Simulation summary

| Formula | Symmetry | Case | Functional | Result |
|---|---|---|---|---|
| SrPtAs | P-6m2 | (11-20) surface, 8.5 Å film | DFT (r2SCAN) | average distance from each atom to its closest neighbor 2.654 Å; extent of the slab's atomic coordinates along the surface normal 6.785 Å; minimum atomic pair distance r_min 2.388 Å |
| LaPd₄In₂ | - | (101) surface slab, slab thickness of about 9 Å, indexed in the ordered cell, In atoms nearest the surface replaced with Cd | DFT-PBEsol | average distance from each atom to its closest neighbor 2.738 Å; vertical distance between the top and bottom atoms 6.831 Å; separation between a replacement atom and the closest atom in the rest of the thin film 2.761 Å |
| Ba₃SrPt₃ | R-3 | (11-20) facet, 9.3 Å thick film | DFT (r2SCAN) | average distance from each atom to its closest neighbor 2.919 Å; extent of the slab's atomic coordinates along the surface normal 8.882 Å; minimum atomic pair distance r_min 2.707 Å |
| Ta₂NbWC₂ | P3m1 | (11-20) facet, 4.6 Å thick film | DFT (r2SCAN) | average distance from each atom to its closest neighbor 2.094 Å; extent of the slab's atomic coordinates along the surface normal 3.065 Å; minimum atomic pair distance r_min 2.034 Å |
| La₃Ga₂Ge₄ | - | (001) surface slab, slab thickness of about 8 Å, indexed in the ordered cell, Ga atoms nearest the surface replaced with In | DFT-PBEsol | average distance from each atom to its closest neighbor 2.727 Å; vertical distance between the top and bottom atoms 6.543 Å; separation between a replacement atom and the closest atom in the rest of the thin film 2.584 Å |
| Ba₂Sr₂Ca₃ | P-1 | (100) facet, 7.7 Å thick film | DFT (r2SCAN) | average distance from each atom to its closest neighbor 3.933 Å; extent of the slab's atomic coordinates along the surface normal 7.062 Å; minimum atomic pair distance r_min 3.742 Å |
| Mg₆AgAl | I4/mmm | (100) facet, 4.5 Å thick film | DFT (r2SCAN) | average distance from each atom to its closest neighbor 2.881 Å; extent of the slab's atomic coordinates along the surface normal 2.837 Å; minimum atomic pair distance r_min 2.745 Å |
| HfIn₂ | - | (001) surface slab, roughly 13 Å in thickness, outermost In sites occupied by Zn | DFT-PBEsol | average distance from each atom to its closest neighbor 2.980 Å; vertical distance between the top and bottom atoms 11.11 Å; separation between a replacement atom and the closest atom in the rest of the thin film 3.062 Å |
| Ti₂Mo₂Rh | I4/mmm | (110) facet, 6.6 Å thick film | DFT (r2SCAN) | average distance from each atom to its closest neighbor 2.602 Å; extent of the slab's atomic coordinates along the surface normal 4.396 Å; minimum atomic pair distance r_min 2.543 Å |
| Y2PdGa | P4/mmm | (110) surface, 7.4 Å film | DFT (r2SCAN) | average distance from each atom to its closest neighbor 2.981 Å; extent of the slab's atomic coordinates along the surface normal 5.185 Å; minimum atomic pair distance r_min 2.811 Å |
| YNiSn | P-62m | (10-10) facet, 18.7 Å thick film | DFT (r2SCAN) | average distance from each atom to its closest neighbor 2.747 Å; extent of the slab's atomic coordinates along the surface normal 17.38 Å; minimum atomic pair distance r_min 2.609 Å |
| V₆Ga₂C | I4/mmm | (101) facet, 17.6 Å thick film | DFT (r2SCAN) | average distance from each atom to its closest neighbor 2.143 Å; extent of the slab's atomic coordinates along the surface normal 16.27 Å; minimum atomic pair distance r_min 1.894 Å |
| InSn2Te4 | I-42d | (110) surface, 3.7 Å film | DFT-PBEsol | average distance from each atom to its closest neighbor 2.808 Å; extent of the slab's atomic coordinates along the surface normal 3.194 Å; minimum atomic pair distance r_min 2.797 Å |
| Hf₃Se | Cmcm | (110) facet, 10.1 Å thick film | DFT (r2SCAN) | average distance from each atom to its closest neighbor 2.729 Å; extent of the slab's atomic coordinates along the surface normal 8.989 Å; minimum atomic pair distance r_min 2.686 Å |
| MgLa₂HfO₆ | R-3 | (11-20) facet, 8.6 Å thick film | hybrid DFT (HSE06) | average distance from each atom to its closest neighbor 2.081 Å; extent of the slab's atomic coordinates along the surface normal 7.651 Å; minimum atomic pair distance r_min 1.946 Å |
| Hf3RhPd2Al3 | P-62m | (10-10) surface, 18.6 Å film | DFT (r2SCAN) | average distance from each atom to its closest neighbor 2.630 Å; extent of the slab's atomic coordinates along the surface normal 16.73 Å; minimum atomic pair distance r_min 2.520 Å |